Simulation summary

MgSnF₆ (space group Fm3̄m)
functional: TM
formation energy: -2.98 eV/atom

Au₂TiAl (space group P4/mmm)
functional: HSE06 hybrid DFT
formation energy: -0.45 eV/atom